Calculated properties

[Stillinger-Weber (force field)] trigonal Cd2 S2 Se1 Zn1 (P3m1): lowest optical phonon at the zone centre (negative if imaginary) = 69.85 cm⁻¹
[vdW-DF-C09] tetragonal As1 Br1 Na4 (I4/mmm), (001) in-plane biaxial strain of -1%: lowest optical phonon at the zone centre (negative if imaginary) = 47.00 cm⁻¹